According to PBEsol, Sn$_{2}$PbGe$_{2}$STe$_{4}$ [P1] has a formation energy of -0.23 eV/atom. According to LDA, Y$_{8}$Ge$_{5}$Sn [I$\bar{4}$] has a formation energy of -0.93 eV/atom. According to PBEsol, HfSiC2 [Pmc21] has a formation energy of -0.13 eV/atom. At the LDA level, BaCoGa6 [P4/mmm] shows a formation energy of -0.36 eV/atom. According to TPSS, Mg3PtGa3Ge2 [P-62m] has a formation energy of -0.38 eV/atom. At the PET-OMat-S (machine-learned potential) level, Cs$_{4}$RbCuSb$_{2}$ [R$\bar{3}$m] shows a formation energy of -0.33 eV/atom. At the HSE06 level, TiCr$_{3}$CuTe$_{8}$ [R3m] shows a formation energy of -0.50 eV/atom. Experiment gives AgInSe2 (I-42d) a formation enthalpy of -241.8 kJ/mol. According to r2SCAN, silver indium selenide [R$\bar{3}$m] has a formation energy of -0.47 eV/atom. At the PBEsol level, In$_{7}$P$_{6}$As [R3m] shows a formation energy of -0.20 eV/atom. At the PBEsol level, HfZr$_{3}$NbN$_{5}$ [Imm2] shows a formation energy of -1.82 eV/atom. Experiment gives SrSiO3 (C2/c) a formation enthalpy of -1601 kJ/mol (298 K). According to r²SCAN+rVV10, SrSiO3 [P-1] has a formation energy of -3.30 eV/atom. According to BEEF-vdW, Ta$_{2}$RuNiSn$_{2}$ [I$\bar{4}$2d] (remark: doubtful: it includes the strain energy of another functional's geometry) has a formation energy of -0.15 eV/atom. According to r²SCAN+D3(BJ), WReS$_{3}$Se [Cm] has a formation energy of -0.62 eV/atom. According to MACE-MPA-0 (machine-learned potential), CsMnVCl$_{6}$ [P312] has a formation energy of -1.54 eV/atom. According to PBEsol, Rh$_{5}$Ni$_{4}$ [I4/mmm] has a formation energy of 0.06 eV/atom. According to PET-MAD-S 1.6 (machine-learned potential), disodium cyanamide [C2/m] has a formation energy of -0.62 eV/atom. According to r²SCAN+D3(BJ), a sheet of BiNO4 [Aem2] (1 layer) has a formation energy of -0.72 eV/atom. At the PBEsol level, Ba$_{4}$C$_{2}$N$_{4}$Br$_{2}$ICl [P1] (remark: doubtful: it relaxed to a cell whose proportions differ from the given one's by over 8%) shows a formation energy of -1.51 eV/atom. At the SOGGA11 level, Sr$_{2}$GaGeN [P2$_{1}$/m] shows a formation energy of -0.59 eV/atom. At the r2SCAN level, Pb2SeO4F2 [C2/c] shows a formation energy of -1.56 eV/atom. According to r2SCAN, CuPd6AuSn4 [P-3m1] has a formation energy of -0.38 eV/atom. According to r2SCAN, Y$_{2}$Au$_{2}$Zn$_{2}$Hg [C2/m] has a formation energy of -0.64 eV/atom. At the WC level, Cu$_{2}$MnSiS$_{4}$ [I$\bar{4}$2m] (remark: doubtful: it includes the strain energy of another functional's geometry) shows a formation energy of -0.49 eV/atom. At the PBEsol level, Y$_{2}$PdCuAl$_{4}$ [Amm2] shows a formation energy of -0.66 eV/atom.